First-principles data

At the DFT (PBE) level, Rb$_3$AgBr$_4$ in Pm-3m (remark: doubtful: the cell and its end members may not have kept one structure) shows an energy of mixing from RbBr and AgBr in the Fm-3m structure of 98.32 meV/atom.